First-principles data

formula  system  theory  remark  (+1/0) charge transition level above the a-In2O3 VBM [eV]
N replacing O, plus added H, near the interface of an amorphous HfO2 layer on amorphous In2O3  2.3 Å deep in a-In2O3, measured from interface 1  HISS  one site in one model; a metastable level in HSE06; the glass itself may hold the carrier; the passivant doesn't stay bonded at the defect; its depth differs with its charge; the same calculation in HSE06 missed its lab check  2.14